DFT results

Nb5Mn (P4/mmm)
functional: TM
near-Fermi-level density of states (DOS, window half-width ≈ 0.2 eV): 0.969 states/eV per atom

Sc2Pd4ZnIn (R-3m)
functional: PBEsol
near-Fermi-level density of states (DOS, window half-width ≈ 0.2 eV): 0.537 states/eV per atom
shear modulus (VRH average): 35.02 GPa
E_VRH: 96.88 GPa
elastic modulus C11: 209.4 GPa
elastic modulus C12: 111.9 GPa
elastic modulus C13: 93.85 GPa

RuRh8, (100) slab, thickness ≈ 8 Å, indexed as {110} in the underlying cubic cell, Au substituted for the outermost Rh
functional: PBEsol
remark: doubtful
near-Fermi-level density of states (DOS, window half-width ≈ 0.2 eV): 1.376 states/eV per atom

GaBi2 (I4/mmm)
functional: LDA
near-Fermi-level density of states (DOS, window half-width ≈ 0.2 eV): 0.464 states/eV per atom
mean carrier speed at the Fermi energy: 10.25 10⁵ m/s

ScPt, (110) slab, ca. 14 Å thick, outermost platinum exchanged for nickel
functional: GAM
near-Fermi-level density of states (DOS, window half-width ≈ 0.2 eV): 0.723 states/eV per atom

TiRuRhZn(110) slab (P4mm), slab thickness = 6.5 Å
functional: r²SCAN
near-Fermi-level density of states (DOS, window half-width ≈ 0.2 eV): 0.677 states/eV per atom

NbWMo(110) slab (C2/m), slab thickness = 7.8 Å
functional: WC
near-Fermi-level density of states (DOS, window half-width ≈ 0.2 eV): 0.925 states/eV per atom

LaZnGa3(001) slab (P2_1/m), slab thickness = 11.4 Å
functional: PBEsol
near-Fermi-level density of states (DOS, window half-width ≈ 0.2 eV): 0.409 states/eV per atom